PBEsol run on rhombohedral GaSc3O6 in R3, -1% (0001) biaxial strain finished: electron effective mass = 1.68 m_e
optB88-vdW run on orthorhombic ordered Sn0.25Ge0.25Si0.5O2 in Imm2, under uniaxial strain of +0.5% in the [010] direction finished: electron effective mass = 0.28 m_e
r2SCAN run on TiSiO4 in P2 (remark: doubtful) finished: electron effective mass = 1.83 m_e
PBE+D3(BJ) run on trigonal ordered Mg0.25Zn0.75O in P3m1, -2.4% (0001) biaxial strain finished: electron effective mass = 0.22 m_e
LDA run on monoclinic VNbO5 in Pm, +1.6% (001) biaxial strain (remark: doubtful) finished: electron effective mass = 0.99 m_e
PBE run on tetragonal zirconium orthogermanate in P-4m2 finished: electron effective mass = 0.26 m_e
PBEsol run on monoclinic ordered Cd0.5Zn0.5MoO4 in P2 finished: electron effective mass = 1.48 m_e
r2SCAN run on orthorhombic ordered Hf0.25Zr0.75O2 in C222, +3% (100) biaxial strain finished: electron effective mass = 0.69 m_e
PBE run on orthorhombic ordered SnZr0.5Ti0.5O3 in Pmm2 (remark: doubtful) finished: electron effective mass = 0.34 m_e
r2SCAN run on monoclinic yttrium sesquioxide in P21/m, -0.75% (010) biaxial strain finished: electron effective mass = 0.97 m_e
PBEsol run on tetragonal BaSr2Sn3O9 in P4/mmm, +3% (001) biaxial strain finished: electron effective mass = 0.15 m_e
rSCAN run on CdZnIn4O8 in F-43m finished: electron effective mass = 0.20 m_e
PBEsol run on monoclinic YSc2Al3N6 in C2/m, +2% biaxial strain parallel to (001), zero out-of-plane strain finished: electron effective mass = 0.37 m_e
PBE run on SnGeSe4 in I-4 finished: electron effective mass = 0.28 m_e
PBE run on Al8P7As in Cm finished: electron effective mass = 0.32 m_e
PBE run on Al3Nb3N8 in P-6 finished: electron effective mass = 0.89 m_e
PBE run on orthorhombic GeSi2O6 in C222, under uniaxial strain of +0.5% in the [100] direction finished: electron effective mass = 0.54 m_e
PBEsol run on orthorhombic MgInAlO4 in Imma, [001] axis strained by +2%, remaining dimensions unchanged finished: electron effective mass = 0.29 m_e
mBJ run on monoclinic ordered Ge0.5Si0.5O2 in P21, under uniaxial strain of +1.6% in the [001] direction finished: electron effective mass = 0.74 m_e
GLLB-SC run on wurtzite carborundum finished: electron effective mass = 0.37 m_e; vs measured: SiC (phase not stated): electron mass = 0.6 m_e
AM05 run on CsRbPtI6 in F-43m finished: electron effective mass = 0.38 m_e
PBE run on tetragonal ordered Zr0.5Ti0.5O2 in P-4m2 (remark: doubtful) finished: electron effective mass = 1.11 m_e
r2SCAN run on hexagonal lanthanum sesquioxide finished: electron effective mass = 1.28 m_e
rev-vdW-DF2 run on monoclinic Sn4AsF4Cl in Cm finished: electron effective mass = 0.62 m_e
optB86b-vdW run on Hf3ZrS6Se2 in Pm, +4.5% biaxial strain in the (001) plane finished: electron effective mass = 0.63 m_e
LDA run on monoclinic Ge4N4OS in Cm, -3% (001) biaxial strain finished: electron effective mass = 0.30 m_e
PBEsol run on NaAsF4 in Cmcm (remark: doubtful) finished: electron effective mass = 2.08 m_e
PBEsol run on cubic PbZrO3 in Pm-3m finished: electron effective mass = 0.27 m_e
r2SCAN run on tetragonal Cs3TaO8 in I-42m, +1.5% (110) biaxial strain finished: electron effective mass = 1.16 m_e
GFN1-xTB (tight binding) run on orthorhombic ordered Hf0.25Ti0.75O2 in Cmmm, under uniaxial strain of +2% in the [100] direction (remark: doubtful) finished: electron effective mass = 3.58 m_e
WC run on orthorhombic ordered Sn0.25Si0.75O2 in Fmm2, 1 GPa finished: electron effective mass = 2.57 m_e
r2SCAN run on cubic trizinc diphosphide in Ia-3 (remark: doubtful) finished: electron effective mass = 0.26 m_e